First-principles data

Pt4Ta3 (space group No. 139) / DFT-r2SCAN / elastic constant (C11) 323 GPa / elastic constant (C12) 263 GPa / elastic constant (C13) 188 GPa / elastic constant (C33) 400 GPa / elastic constant (C44) 120 GPa / elastic constant (C66) 162 GPa